{"compound": "wurtzite aluminium nitride", "system": "complex of a silicon-on-aluminum substitution and a magnesium-on-aluminum substitution (Si_{Al}–Mg_{Al}), charge +1, spin 1/2, about C1 symmetry, nucleus: N with 4 Al at 1.89 to 1.90 Å, 2.91 Å from the atom with the most spin", "method": "HSE06 hybrid DFT", "net p spin on the atom (in its PAW sphere) [electrons]": 0.043}
{"compound": "bare β-Si3N4(0001)", "system": "surface N atom (bonded to 2 Si, and to C of the adsorbate; 0.3 Å below the adsorbate-free surface's top heavy atom) beside intact adsorbed Ru(EtCp)2, coverage 0.67 per nm²", "method": "r²SCAN on r²SCAN+rVV10 geometries", "remark": "the surface is metastable, as it has a lower form; partly dissociated, with a bond stretched by over 18%", "Bader charge of N (ground state) [e]": -1.91, "Bader charge of N (with the core hole, counting its charge) [e]": -1.53}
{"compound": "ZB gallium(III) arsenide", "system": "complex of a vacant arsenic site and a silicon-on-arsenic substitution (Va_{As}–Si_{As}), charge -1, spin 1/2, about C1 symmetry, nucleus: Si with 4 Ga at 2.35 to 2.41 Å, part of the defect, 4.6 Å from the atom with the most spin", "method": "DD-PBE0 on HSE06 geometries", "remark": "this charge is never the stable one; the isotropic part lacks core polarization", "isotropic ²⁹Si hyperfine coupling a [MHz]": 0.17, "axial ²⁹Si hyperfine coupling b (A∥ = a + 2b) [MHz]": -0.39}
{"compound": "vacant Si site near the boundary between Si₂N₂O and a Si(001) substrate", "system": "5.0 Å into the Si from interface 2, at a site bonded to 4 Si, Fermi level at the VBM of Si, against Si", "method": "HISS", "remark": "one site in one model; a nearby site is lower; a lower state of another sort isn't counted; not checked against measurements", "formation energy (charge -1) [eV]": 4.95}
{"compound": "the aqueous cleavage of the Si-O bond of Si(OSiH3)(OH)2-OSiH3 (a cluster model of SiO2) by acid hydrolysis with H3O⁺", "system": "2 further explicit waters, etchant at 1 mol/L, associative path", "method": "r²SCAN-D4/SMD//B3LYP-D4", "remark": "this method missed its lab check; probably too high, as the hydronium must stay beside the bond", "Gibbs energy barrier at 25 °C (largest rise from the reactants or any minimum reached first) [kJ/mol]": 85.3, "log10 of the Eyring rate per bond in s⁻¹ (25 °C, 1 mol/L of etchant)": -2.1}
{"compound": "uncoated rutile-phase GeO₂(110)", "system": "ordered monolayer of the sulfonic acid C10H5F17O3S (R-SO3H → RSO3* + H*, R = 1H,1H,2H,2H-perfluorodecyl, H* on a surface anion), 2.8 molecules per nm², 1 per cell", "method": "r²SCAN+rVV10 on rev-vdW-DF2 geometries", "remark": "this kind of calculation missed its lab check; sensitive to the slab's thickness; such changes were mostly too negative", "change in work function on coating (the step in the vacuum level, with no band bending) [eV]": -1.02}
{"compound": "(101) surface of α-cristobalite SiO₂ with 4.9 Q³ silanols per nm²", "system": "reaction O-SiH3* + AcOH → O-SiH2(OAc)* + H2 (co-reactant's ligand exchange; following O-H* + SiH3(NiPr2) → O-SiH3* + HNiPr2; the grafted Si is bonded to one O of the surface), 1.63 nm² cell", "method": "HSE06-D3(BJ)//r²SCAN+rVV10 with a CCSD(T) cluster correction", "remark": "r2SCAN+rVV10 missed its lab check on barriers", "activation barrier (from the adsorbed state) [eV]": 1.36, "transition-state energy (relative to the separated reactants) [eV]": 0.51, "reverse barrier (from the adsorbed products) [eV]": 1.70}
{"compound": "splitting of surface-bound N₂H₄ into 2 surface-bound NH₂ fragments on the (0001) face of ruthenium already carrying 9.8 CO per square nanometer", "system": "1.02 nm² cell", "method": "r²SCAN+rVV10//rev-vdW-DF2", "remark": "not checked against measurements", "reaction energy (each species adsorbed separately) [eV]": -1.15}
{"compound": "reaction HfCpCl3* → HfCpCl2* + Cl* on Si-terminated HfSi(210) (axes b < c < a)", "method": "optB88-vdW//rev-vdW-DF2", "remark": "the same calculation in rev-vdW-DF2 missed its lab check", "activation barrier from the adsorbed reactant [eV]": 0.41, "energy of the transition state relative to the gas-phase reactant [eV]": -1.99}
{"compound": "perovskite CaTiO3 with 1 Zn for Ti and 1 O vacancy in 8 formula units", "system": "lowest arrangement found, stress-free, space group P1", "method": "r²SCAN+rVV10", "remark": "not checked against measurements", "share of O in the valence band edge": 0.72, "share of Zn in the valence band edge": 0.23, "share of Ti in the conduction band edge": 0.95}
{"compound": "α-aluminium oxide", "system": "complex of a vacant oxygen site and a lanthanum-on-aluminum substitution (Va_{O}–La_{Al}), in its lowest form at each charge", "method": "r2SCAN meta-GGA", "remark": "the supercell may bias an open shell's anisotropy; not checked against measurements", "lowest principal value of the elastic dipole (positive if it expands the crystal) (charge +1, Fermi level at the valence band top) [eV]": 20.1, "middle principal value of the elastic dipole (positive if it expands the crystal) (charge +1, Fermi level at the valence band top) [eV]": 21.1, "highest principal value of the elastic dipole (positive if it expands the crystal) (charge +1, Fermi level at the valence band top) [eV]": 26.7}
{"compound": "TiN (titanium mononitride)", "space_group": "Fm3̄m", "system": "triangular-microfaceted close-packed step (B step) between Ti-terminated (111) terraces, unreconstructed, one layer high, from the vicinal (332) surface with terraces 13.8 Å wide, second lowest-energy edge termination in PBEsol at midway chemical potentials, whose least coordinated atom is Ti with 2 neighbours, with 0.33 fewer N atoms per period than the crystal and its terraces would have, mean over the Ti atoms with 3 neighbours within 2.53 Å", "method": "DFT (PBEsol)", "outward displacement from the bulk site (normal to the vicinal surface) [Å]": -0.07, "mean change in its bond lengths from the bulk [%]": -3.3, "centre of its occupied d states (relative to the Fermi level) [eV]": -2.41}
{"compound": "a-Ga₂O₃", "system": "Ga atom (bonded to 4 O; 3.38 Å from the defect) at an O vacancy holding one H (charge +1; as H on metal; the missing O was bonded to 3 Ga; nearest metals Ga at 1.7 Å, Ga at 2.1 Å, Ga at 2.3 Å, Ga at 3.3 Å and Ga at 3.3 Å)", "method": "LAK on r²SCAN geometries", "remark": "such values missed their lab check; a learned potential made the glass", "quadrupole coupling C_Q of ⁷¹Ga [MHz]": -12.0}
{"compound": "CNH₂* dissociation into NH₂* and C* on the Al-terminated NiAl(100) surface", "method": "optB88-vdW//rev-vdW-DF2", "remark": "not checked against measurements", "reaction energy (each species adsorbed separately) [eV]": -2.20}
{"compound": "ZrO₂(1̄11) (monoclinic, fluorinated surface, 18.0 F/nm²)", "system": "ligand transfer F* + TiCl4 → Cl* + TiFCl3, which hands Cl to a top Zr atom (originally bonded to 5 F and 3 O; already with 2 Cl in place of as many F), 1.33 nm² cell", "method": "HSE06-D3(BJ)//r²SCAN+rVV10", "remark": "not checked against measurements; other bonds change too; the starting surface has a lower form; the surface is metastable, as it has a lower form", "adsorption energy before reaction (negative if bound) [eV]": -1.33}
{"compound": "HfSiO4", "space_group": "I41/amd", "system": "Mn on Hf's site, charge -1, spin 2, about C2v symmetry, nucleus: Hf with 8 O at 2.01 to 2.28 Å, 3.64 Å from the atom with the most spin, mean of 2 alike", "method": "PBEsol on HSE06 geometries", "remark": "hardly checked against measurements for such a metal; the isotropic part lacks core polarization", "isotropic ¹⁷⁷Hf hyperfine coupling a [MHz]": 0.57, "axial ¹⁷⁷Hf hyperfine coupling b (A∥ = a + 2b) [MHz]": 0.15}
{"compound": "hydroxylated monoclinic HfO2(-111), with 2.3 terminal OH and 2.3 bridging OH per nm²", "system": "band of the C-H stretch of CH3 bonded to C (mixed with the C-H stretch of CH2 bonded to C and Ga; one mode per cell) at the reacting site after the step O-H* + GaEt3 → O-GaEt2* + C2H6, 1.3 nm² cell", "method": "DFT (PBEsol)", "remark": "not checked against measurements; the product may have lower forms", "infrared intensity (per cell, field normal to the surface) [km/mol]": 22}
{"compound": "decomposition of surface-bound N₂O to surface-bound NO and N on Mo(110) with 10.7 coadsorbed CO per nm²", "system": "1.12 nm² cell", "method": "harmonic transition-state theory on optB88-vdW//rev-vdW-DF2", "remark": "the same calculation in rev-vdW-DF2 missed its lab check on clean surfaces' barriers; an adsorbed state may be short-lived; the barrier may be too high, as the path starts above the reactants' lowest state", "log10 of the forward rate constant in s⁻¹ (200 °C)": 8.0, "log10 of the forward rate constant in s⁻¹ (300 °C)": 9.0, "log10 of the forward rate constant in s⁻¹ (400 °C)": 9.7}
{"compound": "gaseous NCO", "system": "name: the neutral radical of the isocyanato ligand", "method": "binary-encounter-Bethe (BEB) theory on G0W0 levels//ωB97X-D3(BJ)", "remark": "not checked against measurements", "electron energy at the peak of the ionization cross section [eV]": 94}
{"compound": "Si(111) surface with all other sites capped by H", "system": "band of the Si-H stretch of SiH bonded to three Si (one mode per cell) beside the reacting site before the step SiH2Cl2(g) → SiH2Cl* + Cl* (at two neighbouring top atoms (bare Si and bare Si)), 1.2 nm² cell", "method": "rev-vdW-DF2", "harmonic wavenumber [cm-1]": 2072}
{"compound": "Ru(CH₃C(O)CHC(CH₂)O) surface species on RuAl(110) whose outermost layer consists of Al and Ru atoms", "method": "optB88-vdW//rev-vdW-DF2", "remark": "the same calculation in rev-vdW-DF2 missed its lab check", "formation energy (against Ru(s), CH4(g), H2O(g) and H2(g)) [eV]": 5.01}
{"compound": "Si–N scission by HF₂⁻(aq) at SiF₂-NH in cyclo-SiF₂NH(SiH₂NH) (Si3N4 cluster model)", "system": "3 further explicit waters, etchant at 1 mol/L, associative path", "method": "DLPNO-CCSD(T)/CBS//B3LYP-D4 plus ωB97M-V/SMD solvation", "remark": "this method missed its lab check", "Gibbs energy of the reactant complex relative to the separated reactants (25 °C) [kJ/mol]": 28.0, "Gibbs energy of the first intermediate relative to the separated reactants (adduct, 25 °C) [kJ/mol]": -9.4, "Gibbs energy of the second transition state relative to the separated reactants (2 H transfers, 25 °C) [kJ/mol]": -7.4, "Gibbs energy of the second intermediate relative to the separated reactants (adduct, 25 °C) [kJ/mol]": -70.7, "Gibbs energy of the third intermediate relative to the separated reactants (adduct, 25 °C) [kJ/mol]": -72.0, "Gibbs energy of the third transition state relative to the separated reactants (Si-N breaks, 25 °C) [kJ/mol]": -69.7}
{"compound": "amorphous In-Ga-Zn oxide (In:Ga:Zn = 2:1:1)", "system": "hydroxyl's H at interstitial H (charge -1; with two electrons trapped on metals)", "method": "HSE06 on r²SCAN geometries", "remark": "such values missed their lab check, which had only other elements; a learned potential made the glass; most sites may ionize in a larger cell; some sites aren't minima in HSE06; most sites include a lasting rearrangement of the glass; most sites are probably less stable than at charge +1", "size of the quadrupole coupling C_Q of ²H (mean over 33 sites) [MHz]": 0.240, "size of the quadrupole coupling C_Q of ²H (lowest of 33 sites) [MHz]": 0.095, "size of the quadrupole coupling C_Q of ²H (highest of 33 sites) [MHz]": 0.301, "scatter (1σ) of the size of the quadrupole coupling C_Q of ²H (over 33 sites) [MHz]": 0.049, "size of the quadrupole coupling C_Q of ²H (mean over the 6 sites where its O is bonded to 2 In and 1 Zn) [MHz]": 0.255}
{"compound": "single I atom adsorbed on a suspended 2H-MoSe₂ monolayer", "method": "HSE06 hybrid DFT", "remark": "such values missed their lab check", "transition level above valence band (0/-1) [eV]": 1.21, "transition level below conduction band (0/-1) [eV]": 0.77, "transition level relative to the vacuum level (0/-1) [eV]": -4.51}
{"compound": "amorphous Ga-Zn oxide (Ga:Zn = 1:2)", "system": "Zn atom (with a share of the trapped electrons; neighbours O at 1.97, 2.00 and 2.03 Å; nearest metal Ga at 2.37 Å; 2.61 Å from the defect) at interstitial H (charge -1; as a hydroxyl; nearest metals Zn at 2.4 Å, Zn at 2.5 Å, Zn at 2.6 Å, Zn at 2.6 Å and Ga at 3.2 Å)", "method": "LAK ΔSCF on r²SCAN geometries", "remark": "not checked against measurements; a learned potential made the glass; metals trap two of the electrons, and in HSE06 such forms are almost never as stable as charge +1; includes a lasting rearrangement of the glass; without the cell's charged background, about 0.2 eV higher per unit of positive charge", "core-level Zn 2p binding-energy shift (relative to its element's mean in the defect-free film) [eV]": -0.45}
{"compound": "amorphous In-Zn oxide (In:Zn = 1:5)", "system": "O atom (bonded to 4 Zn at 1.86 to 2.03 Å), defect-free, quenched sample 4", "method": "LAK on r²SCAN geometries", "remark": "such values missed their lab check; a learned potential made the glass", "quadrupole coupling C_Q of ¹⁷O [MHz]": -2.69}
{"compound": "a-InGaZnO (In:Ga:Zn = 2:3:1)", "system": "O atom (bonded to 2 In, 1 Ga and 1 Zn; 3.67 Å from the defect) at interstitial H (charge -1; as a hydroxyl; nearest metals Ga at 2.3 Å, Zn at 2.5 Å, In at 2.6 Å, Ga at 3.1 Å and In at 3.1 Å)", "method": "HSE06 on r²SCAN geometries", "remark": "such values missed their lab check; a learned potential made the glass; metals trap two of the electrons, and in HSE06 such forms are almost never as stable as charge +1; includes a lasting rearrangement of the glass", "quadrupole coupling C_Q of ¹⁷O [MHz]": 2.89}
{"compound": "adsorbed Pt monomer on compressively strained Al(111) (3%, biaxial)", "method": "DFT (PBEsol)", "remark": "the same calculation in r2SCAN+rVV10 missed its lab check on metal adatoms", "adsorption energy from the free atom (negative if bound) [eV]": -6.522}
{"compound": "cleavage of the Sc–N bond by H₃PO₄ in water for the Sc(OH)₂(H₂O)-NHSc(OH)₂(H₂O) cluster model of ScN", "system": "3 further explicit waters, etchant at 1 mol/L, a path on which the metal first binds the new group", "method": "PBE0-D3(BJ)/SMD//B3LYP-D4", "remark": "this method missed its lab check; includes the metal's uptake of water; the metal may hold too few waters; forms with a further bridge, which can be much lower, were left out", "Gibbs energy of the intermediate relative to the separated reactants (with the bond whole and a new group other than water on the metal, 25 °C) [kJ/mol]": -146.0, "Gibbs energy of the second transition state relative to the separated reactants (Sc-N breaks and H transfer, 25 °C) [kJ/mol]": -82.7}
{"compound": "aqueous cleavage of the Si-O bond of Si(OH)3-OAl(OH)3⁻ (a cluster model of a silicate of Al) by water (helped by H3PO4)", "system": "3 further explicit waters, etchant at 1 mol/L, associative path", "method": "ωB97M-V/SMD//B3LYP-D4", "remark": "this method missed its lab check; the metal has fewer neighbors than in many solids, so may react far more easily than its film; the metal may hold too few waters; forms with a further bridge, which can be much lower, were left out", "gas-phase electronic part of the Gibbs energy barrier at 25 °C [kJ/mol]": 18.5, "continuum solvation part of the Gibbs energy barrier at 25 °C [kJ/mol]": 49.3, "zero-point part of the Gibbs energy barrier at 25 °C [kJ/mol]": 0.7, "thermal enthalpy part of the Gibbs energy barrier at 25 °C [kJ/mol]": -4.8, "entropic (-TΔS) part of the Gibbs energy barrier at 25 °C [kJ/mol]": 9.4}
{"compound": "GaF₃(011̄2) at its fivefold site", "system": "reaction Ga* + DME(g) → Ga(DME)* (DME = 1,2-dimethoxyethane) at a top Ga atom (originally bonded to 5 F), 2.01 nm² cell", "method": "RPBE//r²SCAN+rVV10", "remark": "not checked against measurements", "reaction energy of the ligand's uptake [eV]": 0.17}
{"compound": "amorphous In-Ga-Zn oxide (In:Ga:Zn = 3:1:1)", "system": "O atom (bonded to 3 In; 3.68 Å from the defect) at interstitial H (charge -1; as a hydroxyl; nearest metals Zn at 2.4 Å, In at 2.6 Å, Ga at 2.6 Å, In at 2.7 Å and In at 2.9 Å)", "method": "LAK on r²SCAN geometries", "remark": "such values missed their lab check; a learned potential made the glass; metals trap two of the electrons, and in HSE06 such forms are almost never as stable as charge +1; includes a lasting rearrangement of the glass", "quadrupole coupling C_Q of ¹⁷O [MHz]": 4.23}